{"compound": "the reaction MoOCl3* + Si(CH3)3* → MoOCl2* + SiCl(CH3)3* on Mo(110)", "method": "r²SCAN+rVV10//rev-vdW-DF2", "remark": "the same calculation in rev-vdW-DF2 missed its lab check; only an estimate, as no saddle converged", "E_act vs. separately adsorbed reactants [eV]": 1.98}
{"compound": "reaction CHCHCCHCH* + O* → CHCHCCHC* + OH* on the Ni(111) surface", "method": "RPBE//rev-vdW-DF2", "E_act vs. separately adsorbed reactants [eV]": 1.58}
{"compound": "reaction WO(CH3)F3* + H* → WOF3* + CH4* on the W(110) surface", "method": "RPBE//rev-vdW-DF2", "E_act vs. separately adsorbed reactants [eV]": 1.09}
{"compound": "cyclo[C(C)CHCHC(CC)CHCH](ads) + O(ads) → cyclo[C(C)CCHC(CC)CHCH](ads) + OH(ads) on Ru(0001)", "method": "optB88-vdW//rev-vdW-DF2", "remark": "the same calculation in rev-vdW-DF2 missed its lab check; the barrier may be too low, as DFT didn't follow the whole path", "E_act vs. separately adsorbed reactants [eV]": 1.98}
{"compound": "the reaction SiCl* + H* → HCl* + Si* on Ni-terminated δ-Ni2Si(100) (axes b < a < c)", "method": "optB88-vdW//rev-vdW-DF2", "remark": "the same calculation in rev-vdW-DF2 missed its lab check", "E_act vs. separately adsorbed reactants [eV]": 1.29}
{"compound": "bimolecular surface step from Al(CH3CH(CH2)CH3)3* + TiF4* to Al(CH3CH(CH2)CH3)3F* + TiF3* on Al3Ti(110) terminated by Al atoms", "method": "rev-vdW-DF2", "remark": "this method missed its lab check; the saddle is only one stage's, and another may be higher; DFT didn't follow the whole path", "E_act vs. separately adsorbed reactants [eV]": 1.42}
{"compound": "elementary step Al(CH3)2Cl* + CuCl* → Al(CH3)2Cl2* + Cu* on Al-terminated θ-CuAl2(001)", "method": "rev-vdW-DF2", "remark": "this method missed its lab check; further bonds break past the saddle", "E_act vs. separately adsorbed reactants [eV]": 0.55}
{"compound": "reaction Rh(Me-amd)(CO)2* + H* → Rh(CO)2* + HMe-amd* on Rh(111)", "system": "HMe-amd: N,N'-dimethylacetamidine, Me-amd: N,N'-dimethylacetamidinate", "method": "optB88-vdW//rev-vdW-DF2", "remark": "the same calculation in rev-vdW-DF2 missed its lab check; DFT didn't follow the whole path", "E_act vs. separately adsorbed reactants [eV]": 0.83}
{"compound": "cyclo[CCHCH(O)CHCH](ads) + O(ads) → cyclo[CCCH(O)CHCH](ads) + OH(ads) on Ir(211)", "method": "rev-vdW-DF2", "remark": "this method missed its lab check", "E_act vs. separately adsorbed reactants [eV]": 1.49}
{"compound": "reaction MoH2Cp2* + H* → MoHCp2* + H2* on Si-terminated tetragonal MoSi2(112)", "method": "rev-vdW-DF2", "remark": "this method missed its lab check", "E_act vs. separately adsorbed reactants [eV]": 0.94}
{"compound": "reaction Ti(N(CH3)2)3(Cp)* + H* → Ti(N(CH3)2)3* + CpH* on N/Ti-terminated TiN(100)", "method": "rev-vdW-DF2", "remark": "this method missed its lab check; the path may rise further; a lower path, on which other bonds change too, may exist; only an estimate, as no saddle converged", "E_act vs. separately adsorbed reactants [eV]": 1.78}
{"compound": "reaction Ti(CH3)Cl3* + Al* → Ti(CH3)Cl2* + AlCl* on Al-terminated γ-TiAl(110)", "method": "RPBE//rev-vdW-DF2", "E_act vs. separately adsorbed reactants [eV]": 0.29}
{"compound": "SiH4* + Cl* -> SiH3* + HCl* on Si/Ti-terminated Ti5Si3 (0001)", "method": "rev-vdW-DF2", "remark": "this method missed its lab check; the program warned about an electronic state", "E_act vs. separately adsorbed reactants [eV]": 3.15}
{"compound": "the reaction CoCp2* + H* → Co(Cp)* + CpH* on Co/Si-terminated CoSi(100)", "method": "optB88-vdW//rev-vdW-DF2", "remark": "the same calculation in rev-vdW-DF2 missed its lab check; the path may rise further; only an estimate, as no saddle converged", "E_act vs. separately adsorbed reactants [eV]": 1.68}